First-principles data

Compound, Space group, Case, Method, Average displacement of first-nearest-neighbor atoms away from the defect site [angstrom], Maximum host-atom displacement [angstrom]
MnAl5, No. 11, "v_Al^× (site 4 of 4), 36-atom cell", r2SCAN meta-GGA, -0.090, 0.401